| Crystal | Space group | System | Theory | Remark | Result | measured |
|---|---|---|---|---|---|---|
| DyCuPb | F-43m | - | DFT-LDA | - | net spin moment 1.6 μB/atom | - |
| cubic CoFeTiGe | F-43m | - | PBEsol+DMFT | - | largest screened d-shell local moment in the paramagnetic phase 0.615 Bohr magnetons; max. instantaneous d moment 1.745 Bohr magnetons; quasiparticle mass enhancement 1/Z 1.904 | - |
| tetragonal PdNiBaP4 | I-4m2 | - | MS0 | - | electronic DOS in a window of about ±0.2 eV centered on the Fermi energy 0.355 states/eV per atom | - |
| ramsdellite-type titania | - | +1.5% axial strain in the [010] direction | r2SCAN meta-GGA | - | calculated band gap Eg 2.9 eV | unstrained TiO2 (phase not stated): band gap 3.2 eV (pure) |
| trigonal Pb3Ge3S2Se4 | P-3m1 | - | PET-OMat-S (machine-learned potential) | without LO-TO splitting | highest Γ-point phonon frequency 226 cm⁻¹ | - |
| monoclinic Pt2SnV2S10 | Cm | - | rVV10 | - | ΔEf -0.6 eV atom⁻¹ | - |
| monoclinic CH3Cl | P21/c | at a pressure of 4 GPa | r2SCAN+D3(BJ) | - | lowest optical phonon frequency at Γ (imaginary shown as negative) 63.88 cm⁻¹ | - |
| orthorhombic Pd3Mg | Pmmn | at a pressure of 6 GPa | r2SCAN meta-GGA | - | maximum first-shell bond length around palladium 2.799 Å; relative volume change -3.749 % | - |
| trigonal Hg4Mg4S7Se | P3m1 | - | TASK | - | electron effective mass 0.21 m0 | - |
| tetragonal Al4NiY2Ge2 | I4/mmm | (110) biaxial strain, ε∥ = -3.6%, ε⊥ = 0 | MS-B86bl | doubtful | electronic DOS in a window of about ±0.2 eV centered on the Fermi energy 0.333 states/eV per atom | - |
| Fe2As2N3Br3 | P1 | - | rVV10 | doubtful | electron effective mass 0.52 m0 | - |
| Sc3HfAg4 | P4/mmm | - | DFT (PBEsol) | - | electronic DOS in a window of about ±0.4 eV centered on the Fermi energy 1.051 states/eV per atom | - |